Computed values

Formula  Case  Method  Remark  Ea for desorption of the gaseous product (Arrhenius, 250 °C) [eV]  Decadic logarithm of the rate constant for release of the gaseous product from the surface in s⁻¹ at 250 °C
amorphous SiO2 film surface with an areal OH density of 4.1/nm²  reaction C2H3O2* + NH3 → AcOH + NH2* at a full inhibitor layer of acetic acid (bound by AcOH + OH* → C2H3O2* + H2O; 3.4 per nm²), 1.45 nm² cell, gas at 10 Pa  transition-state theory on HSE06-D3(BJ)//r2SCAN+rVV10  r2SCAN+rVV10 missed its lab check on layers' densities and losses; one patch of a glass that a learned potential made; the slab has a lower form  0.50  12.0